Calculated properties

formula; symmetry; theory; remark; mixing enthalpy with respect to P3m1 InSnSb and P3m1 InSnBi [meV per atom]
Bi₃In₄SbSn₄; P3m1, no. 156; HSE06; doubtful: it includes the strain energy of another functional's geometry; 1.835